| Compound | Space group | Case | Method | Remark | Surface energy [J/m2] | experimental value |
|---|---|---|---|---|---|---|
| NaKGeF<sub>6</sub> | F-43m, cubic | (110) face, 11.7 Å thick film | PET-MAD-S 1.6 (machine-learned potential) | - | 0.40 | - |
| monoclinic HfO2 | P21/c | (010) surface, 7.8 Å film | SevenNet-0 (machine-learned potential) | - | 2.31 | - |
| wurtzite MgTe | - | (10-10) face, 4.0 Å thick film | PW91 | doubtful: it includes the strain energy of another functional's geometry | 0.25 | - |
| ordered Sn<sub>0.5</sub>Ge<sub>0.5</sub>O<sub>2</sub> | P2<sub>1</sub>/c, monoclinic | (001) face, 7.6 Å thick film | SevenNet-0 (machine-learned potential) | - | 1.23 | - |
| 4H-Cu | P6<sub>3</sub>/mmc, hexagonal | (0001) face, 10.4 Å thick film | PBE | doubtful: it includes the strain energy of another functional's geometry | 1.28 | Cu (phase not stated): mean surface energy 1.72 J/m² (at the melting point) |
| ReRu3 | P63/mmc | (0001) surface, 4.3 Å film | RPBE | doubtful: it includes the strain energy of another functional's geometry | 2.54 | - |
| AlSb | - | (110) face, 11.0 Å thick film | LDA | doubtful: it includes the strain energy of another functional's geometry | 0.71 | - |
| beta-W | - | (111) face, 5.5 Å thick film | PBE | doubtful: it includes the strain energy of another functional's geometry | 3.56 | W (Im-3m): mean surface energy 2.9 J/m² |
| ilmenite SnCdO<sub>3</sub> | - | (0001) face, 14.8 Å thick film | MACE-MPA-0 (machine-learned potential) | - | 0.63 | - |
| NiPd<sub>2</sub>RuGe<sub>2</sub> | P4/nmm, tetragonal | (100) face, 7.3 Å thick film | LDA | doubtful: it includes the strain energy of another functional's geometry | 1.72 | - |
| InAlSbBi | R3m | (11-20) surface, 4.6 Å film | SCAN | doubtful: it includes the strain energy of another functional's geometry | 0.41 | - |
| CuGaO2 | Pna21 | (100) surface, 8.0 Å film | r2SCAN | - | 0.87 | - |
| delafossite AgRhO2 | R-3m | (11-20) surface, 7.8 Å film | MACE-MPA-0 (machine-learned potential) | - | 1.09 | - |
| δ-SnAu | - | (10-10) face, 3.8 Å thick film | PBEsol | - | 0.61 | - |
| wolframite WNiO<sub>4</sub> | - | (001) face, 9.8 Å thick film | PET-OMat-S (machine-learned potential) | - | 1.33 | - |
| Cu<sub>3</sub>AgO<sub>2</sub> | R-3m, rhombohedral | (0001) face, 6.1 Å thick film | PBE+U | doubtful: it includes the strain energy of another functional's geometry | 0.22 | - |
| LiYS2 | R-3m | (11-20) surface, 7.7 Å film | PET-OMat-S (machine-learned potential) | - | 0.80 | - |
| CuNiCoRu | I-4m2, tetragonal | (100) face, 3.6 Å thick film | r2SCAN | doubtful: it includes the strain energy of another functional's geometry | 2.24 | - |
| CaSrSbI | P4/mmm, tetragonal | (110) face, 13.2 Å thick film | PBE+D3(BJ) | doubtful: it includes the strain energy of another functional's geometry | 0.40 | - |
| BeMgO2 | P3m1 | (11-20) surface, 9.1 Å film | LDA | doubtful: it includes the strain energy of another functional's geometry | 0.78 | - |
| orthorhombic perovskite RuSrO<sub>3</sub> | - | (001) face, 11.1 Å thick film | r2SCAN | doubtful: it includes the strain energy of another functional's geometry | 1.37 | - |
| Ni<sub>2</sub>PdCo | C2/m, monoclinic | (010) face, 5.2 Å thick film | EAM (force field) | - | 1.93 | - |
| β-Ge3N4 | P63/m | (0001) surface, 4.7 Å film | PBEsol | doubtful: it includes the strain energy of another functional's geometry | 2.21 | - |
| B2 AlFe | - | (110) face, 6.0 Å thick film | MEAM (force field) | - | 1.66 | - |